{"compound": "amorphous phase of InGaZnO4 (270 K/ps quench)", "system": "O atom (bonded to 1 In, 1 Ga and 1 Zn; 2.57 Å from the defect) at an O vacancy holding one H (charge -1; as H on metal; the missing O was bonded to 2 In and 2 Zn; nearest metals Zn at 1.7 Å, Zn at 1.9 Å, In at 2.7 Å, In at 2.7 Å and Ga at 3.2 Å)", "method": "LAK on r²SCAN geometries", "remark": "such values missed their lab check; a learned potential made the glass; metals trap two of the electrons, and in HSE06 such forms are almost never as stable as charge +1; includes a lasting rearrangement of the glass", "C_Q(¹⁷O) [MHz]": -3.20}